Computed values

Calculations on WFe5Al4 (P4/mmm) with GGA-PBEsol yield an enthalpy of formation of -0.30 eV/atom.
With HSE, we obtain for neutral phosphorus on the antimony site (site 3 of 4) in ordered In0.2Ga0.8P0.2Sb0.8 (R3m) (30-atom supercell) a DOS near EF (about ±0.4 eV) of 0.033 states/eV per atom.
Calculations on the (1 1 0) ZrPdIn2 surface (P4/mmm) (film thickness 6.8 Å) with GGA-PBEsol (remark: doubtful) yield a DOS near EF (about ±0.2 eV) of 0.719 states/eV per atom.
Calculations on neutral titanium on the platinum site in TiTcPtAl (F-43m) (32-atom supercell) with r²SCAN yield an average outward displacement of the defect's nearest neighbors of 0.021 Å and a maximum change in position of a host atom of 0.033 Å.
Calculations on the (10-10) surface of LiF2H (R-3m) (5.2 Å film) with r²SCAN yield an E_surf of 0.57 J m-2.
Calculations on a substitutional vanadium impurity at the titanium site (6-fold site) in Ti2Ni (Fd-3m) (1 of 16 replaced) with r2SCAN+rVV10 yield a DOS near EF (about ±0.4 eV) of 1.310 states/eV per atom.
With HSE, we obtain for CaTi2IrO8 (Cmmm) a DOS near EF (about ±0.4 eV) of 0.209 states/eV per atom.
Calculations on the (11-20) InAl2NAs2 surface (P3m1) (film thickness 9.6 Å) with r²SCAN yield an E_surf of 0.71 J m-2.
Calculations on V substituting for Ge in half-Heusler TiPtGe (F-43m) (25% V) with r²SCAN (remark: doubtful: the moment doesn't fit the electron count, so bands are partly filled on this k-mesh) yield a computed HOMO-LUMO energy gap ΔEHL of 0.000 eV.
With LDA, we obtain for URuSn (P-62m) a magnetization M of 0.41 μ_B/atom.
With r²SCAN, we obtain for a substitutional copper impurity at the silicon site (site 2 of 3) in HP2-SiS2 (1 of 12 replaced) a substitutional energy of 3.90 eV.
With HSE, we obtain for RbLaSiC4N8 (I-4) a unit cell dimension a of 8.537 Å and a c-axis lattice parameter of 6.889 Å.
Calculations on Mn6Sn2CN (C2/m) with SevenNet-l3i5 (machine-learned potential) yield a bulk modulus K of 177 GPa.
With vdW-DF, we obtain for a substitutional lutetium impurity at the titanium site in 1T-TiSe2 (P-3m1) (Lu doping level: 11.1%) a DOS near EF (about ±0.4 eV) of 0.243 states/eV per atom.
Calculations on the (11-20) CoPt2Pd surface (R-3m) (film thickness 5.4 Å) with HSE yield a magnetization M of 0.90 μ_B/atom.
Calculations on RhTeBr (R3m) with rVV10 yield a computed VBM–CBM gap of 0.63 eV.
Calculations on a substitutional phosphorus impurity at the sulfur site in Cd4MnS4Se (I-4) (P doping level: 25%) with LDA yield a M_tot per cell of 4 μB and a largest local spin magnetic moment μ_spin of 3.458 μB.
With HSE, we obtain for a 2D sheet of Hf2TaSe6 a work function of 4.98 eV.
With rev-vdW-DF2, we obtain for ordered Hf0.5Zr0.25Ti0.25S2 (Pm) an enthalpy of formation of -1.65 eV/atom.
With PBEsol+D3(BJ), we obtain for a neutral Hg interstitial in Cd2HgZn3S6 (Pm) (24-atom cell, from the pure elements) (remark: doubtful: it includes the strain energy of another functional's geometry) an energy of formation of 2.28 eV.
With GGA-PBEsol, we obtain for InSbSe2 (R-3m) an enthalpy of formation of -0.30 eV/atom.
With evGW@r2SCAN, we obtain for In7Te10 (R32) a computed largest Eg near the Fermi energy of 2.170 eV and a computed HOMO-LUMO energy gap ΔEHL of 2.170 eV.
Calculations on neutral calcium on the silver site (site 1 of 3) in SrCa2Ag9 (C2/m) (36-atom supercell) with r²SCAN yield an average outward displacement of the defect's nearest neighbors of 0.069 Å and a maximum change in position of a host atom of 0.113 Å.
Calculations on the (010) surface of Ca6O5F (C2/m) (15.2 Å film) with r²SCAN yield a DOS near EF (about ±0.2 eV) of 0.126 states/eV per atom.